Crystal  Symmetry  System  Method  Surface formation energy [J m-2]
PtO  P42/mmc  (110) surface, ending in half a plane of O over Pt  r²SCAN  1.39
SnO2 (110) surface  Pbcn  terminated by O over Sn, O and O  r²SCAN  1.45